Computed values

Cs₂AgPbF₆ (Fm3̄m, No. 225) / DFT (r2SCAN) / mean atomic volume 19.6 Å³/atom